{"formula": "Ir5Ce2B2", "sg": "R-3m", "xc": "DFT (r2SCAN)", "remark": "the magnetic order is undecided", "magnetization M [μB/atom]": 0.10}
{"formula": "CoIr2Zn", "sg": "P-6m2", "xc": "DFT (PBEsol)", "magnetization M [μB/atom]": 0.00}